Simulation summary

DFT (r2SCAN) predicts that PdMg$_5$ (space group Pmma) has a volume-normalised absorption cross-section of a small spherical particle in water over 400–700 nm of 11 μm²/μm³ and a volume-normalised absorption cross-section of a small spherical particle in water over 700–1350 nm of 2.3 μm²/μm³. DFT (r2SCAN) predicts that PtMg$_2$Y (space group Cmcm) has a V$_{zz}$ at the Y nucleus of 8.24 ×10²¹ V/m², a η$_Q$(Y) of 0.48, a V$_{zz}$ at the Mg nucleus of -1.17 ×10²¹ V/m², a η$_Q$(Mg) of 0.69, an absolute value of eQV_zz/h at the magnesium nucleus of 5.61 MHz and a highest nuclear quadrupole resonance frequency of magnesium of 1.56 MHz. DFT (r2SCAN) predicts that Ir-193 Moessbauer spectrometry of IrFeLa$_2$Si$_4$ (space group Amm2) has a chemical isomer shift of Ir relative to iridium metal of 0.37 mm/s. hybrid DFT (HSE06) gives InNiAg$_2$F$_7$ weberite a calculated electronic band gap of 3.29 eV.